Calculated properties

hexagonal La2O3 [P-3m1], F substituting for O (6-fold site), under +1.5% of biaxial strain in the (0001) plane, 1 in 18 by SevenNet-0 (machine-learned potential) => substitution energy -0.49 eV
triclinic H5As3O10 [P-1, no. 2] by rev-vdW-DF2 => calculated band gap 3.07 eV
orthorhombic TiVSi4 (110) [F222, no. 22], film thickness 8.1 Å by PBE => density of states within about 0.2 eV of the Fermi level 0.671 states/eV per atom
tetragonal FeCo2 (001) [I4/mmm, no. 139], film thickness 15.9 Å by LDA (remark: doubtful: it includes the strain energy of another functional's geometry) => surface energy 3.34 J/m2
orthorhombic ordered Sn0.5Ge0.5O2 [Pmn21, no. 31], neutral vacancy on the oxygen sublattice (next to 3 Sn), 24-atom supercell, referenced to the pure elements by MACE-MPA-0 (machine-learned potential) => formation energy 4.08 eV
monoclinic Sb2BiBrI2 [P21, no. 4] by HSE06@PBE => calculated band gap 0.40 eV
CsNC [Amm2], (010) surface, 11.5 Å film by HSE06 => calculated band gap 5.96 eV
AuBe5-type LuCu5, neutral vacancy on the lutetium sublattice, supercell of 24 atoms, under copper-rich conditions by r²SCAN+SOC (remark: doubtful: it includes the strain energy of another functional's geometry) => formation energy 2.41 eV